First-principles data

Q: What does r2SCAN-D4//ωB97X-D3(BJ) give for gaseous BiBr2⁻ (triplet, anion of: bismuth dibromide)?
A: The electronic energy difference (singlet minus triplet) is 0.40 eV.